Computed values

DFT-r2SCAN predicts that the (001) surface of Cu5Au4Al (P-1, #2) has a work function of 4.67 eV. DFT-r2SCAN gives the (210) surface of NbNiGe (Pnma, #62) (treated as non-magnetic) a work function of 4.58 eV. DFT-r2SCAN gives the (110) surface of Ta2ZnGa5 (P-4m2, #115) a work function of 4.27 eV. DFT-r2SCAN predicts that the (101) surface of TiCuSi (Pnma) has a work function of 3.90 eV.